Simulation summary

Task: estimate the r2SCAN+rVV10 result for Au5InSb [#123] (on the lattice of Pd5InSb).
Answer: computed band gap 0.0 eV

Task: estimate the DFT (r2SCAN) result for AuLaSb2Zn [#156].
Answer: volume 28 Å³/atom

Task: estimate the DFT (r2SCAN) result for CoEuMoP2 [#119] (remark: doubtful: it relaxed to a cell whose proportions differ from the given one's by over 8%).
Answer: net magnetic moment 1.3 μB/atom

Task: estimate the DFT (r2SCAN) result for ordered Mg0.75Cd0.25Te [#215].
Answer: static dielectric constant 8

Task: estimate the mBEEF result for PbSr4Te5 [#87].
Answer: hole mass (harmonic mean over directions) 0.324 m_e

Q: What does hybrid DFT (HSE06) give for BaIr [#194]?
A: The density of states within about 0.2 eV of the Fermi level is 0.374 states/eV per atom and the mean Fermi velocity is 7.682 10⁵ m/s.

Task: estimate the DFT (r2SCAN) result for VRu2 [Immm] (-1.6% biaxial strain in the (100) plane).
Answer: longest distance from Ru to its first shell of neighbours 2.758 Å and strain normal to the (100) plane 1.742 %

Task: estimate the vdW-DF result for Ge8PbSi3 [#156] (+0.75% shear strain between [1-100] and [11-20]).
Answer: energy relative to the unstrained cell 0.074 meV/atom and shear stress 0.198 GPa

Task: estimate the hybrid DFT (HSE06) result for GeNbSi2C3Sn [Cm] (on the lattice of GePbSi2C3Sn).
Answer: computed band gap 0.0 eV

Q: What does DFT (PBEsol) give for CaGeSr [#216]?
A: The mean electron effective mass is 0.46 m_e.

Q: What does hybrid DFT (HSE06) give for As2Rh3 [#164]?
A: The computed band gap is 0.0 eV.

Q: What does DFT (r2SCAN) give for ordered LaSe1.5S0.5 [#44]?
A: The static dielectric constant is 15.

Task: estimate the r2SCAN0 result for ordered Sc0.625Al0.375N [#47].
Answer: computed band gap 2.5 eV

Q: What does DFT (r2SCAN) give for HgLi2SiTe4 [#121]?
A: The mean electron effective mass is 0.15 m_e.

Task: estimate the MS-B86bl result for ilmenite-type O3TiZn.
Answer: volume 11 Å³/atom

Q: What does EV93 give for Pb5S2SnTe4 [#6] (-3.6% biaxial strain in the (100) plane, other dimensions held)?
A: The computed smallest direct gap is 0.537 eV.